First-principles data

ReSTe (#187)
functional: HSE06
computed band gap: 0.00 eV

FePd$_6$Au (#123)
functional: MACE-MPA-0 (machine-learned potential)
formation energy: -0.08 eV/atom

Gd$_2$Fe$_{14}$Al$_3$ (#166)
functional: PBE+U
formation energy: -0.10 eV/atom

anti-Ruddlesden–Popper Ba4As2O (I4/mmm), +2.4% biaxial strain in the (100) plane
functional: PBEsol
hole mass (harmonic mean over directions): 0.263 m_e
energy relative to the unstrained cell: 10.56 meV/atom
mean in-plane stress, positive in tension: 2.099 GPa

TaPt$_2$S$_6$ (#12), on the lattice of TaPt2Se6
functional: rev-vdW-DF2
computed band gap: 0.00 eV

ordered GaSe$_{0.5}$S$_{0.5}$, free-standing 2D crystal, -2% biaxial strain in its plane
functional: PBE+D3(BJ)
remark: doubtful
ionization energy: 5.98 eV

TiVO4 (Cmmm), +1% biaxial strain in the (010) plane, other dimensions held
functional: PBEsol
net magnetic moment: 0.17 μB/atom

Ti (Fm-3m)
functional: PET-OMAD-S (machine-learned potential)
elastic constant C11: 87.37 GPa
elastic constant C12: 103.5 GPa
elastic constant C44: 50.32 GPa

Zr2Mo5CrN8 (P2/m), at 6 GPa
functional: WC
density of states within about 0.4 eV of the Fermi level: 0.456 states/eV per atom

MnCoSn$_2$ (#191)
functional: MACE-MPA-0 (machine-learned potential)
shear modulus (Hill average): 65.84 GPa
Young's modulus (Hill average): 161.7 GPa
elastic constant C11: 183.0 GPa
elastic constant C12: 65.29 GPa
elastic constant C13: 40.02 GPa
elastic constant C33: 235.7 GPa

InSe (#194)
functional: LDA
remark: doubtful: it includes the strain energy of another functional's geometry
energy relative to the R3m structure: 55.38 meV/atom

ScBi$_2$FeO$_6$ (#146), +2.4% biaxial strain in the (0001) plane
functional: PBEsol
lattice constant a: 5.779 Å
lattice constant c: 13.81 Å
density: 7.668 g/cm³
mean distance to the nearest neighbour: 2.072 Å
shortest distance from Sc to its first shell of neighbours: 2.062 Å
longest distance from Sc to its first shell of neighbours: 2.202 Å